DFT results

When the (1 1 0) surface plane of BaAg₂SiSe₂Te₂ in Fmm2, #42 (7.3 Å film) is calculated with hybrid DFT (HSE06), the average nearest-neighbour interatomic distance is 2.572 Å, the film thickness measured between the outermost atomic centers is 7.050 Å and the minimum interatomic distance is 2.266 Å.

We ran hybrid DFT (HSE06) on Ti₄CuNi in P4/mmm, #123 and found that its density of states within about 0.4 eV of the Fermi energy is 0.495 states/eV per atom.

We ran DFT (PBEsol) on NiAgCu5 in I4mm and found that its density of states within about 0.2 eV of the Fermi energy is 0.434 states/eV per atom, its GH is 53.12 GPa, its aggregate Young's modulus Y (VRH) is 143.9 GPa, its elastic stiffness c11 is 248.0 GPa, its elastic stiffness c12 is 98.11 GPa and its elastic stiffness c13 is 153.0 GPa.

We ran DFT (PBEsol) on NbRh in P2₁/m, #11 and found that its density of states within about 0.2 eV of the Fermi energy is 0.806 states/eV per atom and its average Fermi velocity is 4.339 10⁵ m/s.

We ran DFT (LDA) on Zr₄CuAs in P4/mcc, #124 and found that its density of states within about 0.4 eV of the Fermi energy is 0.934 states/eV per atom.

We ran DFT (PBEsol) on Cs₂HgF₆ in Fm3̄m, #225 and found that its formation energy is -1.82 eV per atom.

We ran MS-B86bl on a freestanding sheet of Sb₂STe₂ in Pm, #6 (1 layer) (remark: doubtful: it includes the strain energy of another functional's geometry) and found that its formation energy is -0.11 eV per atom.

We ran r2SCAN+rVV10 on the (0 1 0) surface plane of Ba₂CoB₂O₆ in C2/m, #12 (7.9 Å film) (remark: not the ground state) and found that its VBM depth below vacuum is 4.24 eV.

We ran DFT (PBEsol) on a neutral Sb-on-Si antisite in Ni9Si2Sb in P4/mmm (48-atom cell) (remark: doubtful: the average over energy may be far from the value at the Fermi level itself, and can even change the other way) and found that its density of states within about 0.4 eV of the Fermi energy is 0.591 states/eV per atom.

We ran PBEsol+DMFT on Ru3PtAl4 in R-3m and found that its max. long-lived d moment (PM state) is 0.034 μ_B, its largest instantaneous d-electron local moment is 1.357 μ_B and its mass enhancement factor is 1.110.

When the (1 0 0) surface plane of InAl₂NP₂ in I4̄m2, #119 (3.7 Å film) is calculated with DFT (r2SCAN), the VBM depth below vacuum is 4.87 eV.

We ran MACE-MPA-0 (machine-learned potential) on Sn6AsTe3S2 in C2/m and found that its mean atomic volume is 28.6 Å^3/atom.

When a neutral manganese vacancy (V_Mn) in Sc₂MnNiO₆ in P2₁/c, #14 (40-atom cell) is calculated with PBEsol+DMFT (remark: not the ground state), the max. long-lived d moment (PM state) is 2.946 μ_B and the largest instantaneous d-electron local moment is 3.154 μ_B.

When the (1 1 0) surface plane of cobalt pyrovanadate in C2/m, #12 (9.8 Å film) is calculated with HSEsol, the magnetization M is 0.55 Bohr magnetons per atom.

We ran HSE06+D3(BJ) on NbMo₃Se₆Te₂ in P1, #1 and found that its density of states within about 0.4 eV of the Fermi energy is 0.242 states/eV per atom.

We ran DFT (PBEsol) on the (1 0 0) surface plane of gallium antimonide in I4̄m2, #119 (13.6 Å film) and found that its vacuum work function is 4.36 eV. Measurements on GaSb (F-43m) find a work function of 4 eV (single crystal, (100) face, p-type).